crystal; symmetry; case; theory; remark; result
BrOPr; P4/nmm; substitutional chlorine impurity at the oxygen site; r2SCAN+rVV10 with HSE06 band edges; further charges may be stable; "number of unpaired electrons (q = +1) 0.00; number of unpaired electrons (q = 0) 1"
CuS2Y; Pnma; yttrium self-interstitial; r2SCAN with HSE06 band edges; -; "number of unpaired electrons (q = +3) 0.00; number of unpaired electrons (q = +2) 1; number of unpaired electrons (q = +1) 0.00; number of unpaired electrons (q = 0) 1"
OSn; Pmn2_1; substitutional nitrogen impurity at the oxygen site; r2SCAN+rVV10 with HSE06 band edges; -; "number of unpaired electrons (q = 0) 1; number of unpaired electrons (q = -1) 0.00"
hexagonal Ga2S3; P61; Ga vacancy, site 6a at 0.01 0.33 0; r2SCAN with HSE06 band edges; further charges may be stable; "number of unpaired electrons (q = +2) 1; number of unpaired electrons (q = +1) 0.00; number of unpaired electrons (q = -1) 0.00; number of unpaired electrons (q = -2) 1; number of unpaired electrons (q = -3) 0.00"